DFT results

Formula, Space group, System, Method, Electronic DOS in a window of about ±0.4 eV centered on the Fermi energy [states/eV per atom]
Bi2Te3-type In2Te3, R-3m, "Ta substituting for In, 1 in 14", HISS, 0.144
La2Cu3GaGe4, P-4m2, -, DFT (PBEsol), 0.275